detailed balance with unit sticking on r2SCAN+rVV10//rev-vdW-DF2 gives surface-bound SiF4 on silicon-terminated tetragonal MoSi2(112) (remark: the same calculation in rev-vdW-DF2 missed its lab check on binding energies) a log10(k_des/s⁻¹) at 200 °C of 12.5, a log10(k_des/s⁻¹) at 300 °C of 12.8 and a log10(k_des/s⁻¹) at 400 °C of 13.0.